Computed values

r2SCAN run on orthorhombic La1 O6 Ru2 Sr1 in Pmn2_1 finished: plasma frequency = 1.37 eV, rms Fermi velocity = 1.67 ×10⁵ m/s, resistivity times mean free path = 52.5 ×10⁻¹⁶ Ω m², lowest plasma frequency = 1.23 eV, highest plasma frequency = 1.57 eV, resistivity times mean free path along best axis = 43.8 ×10⁻¹⁶ Ω m²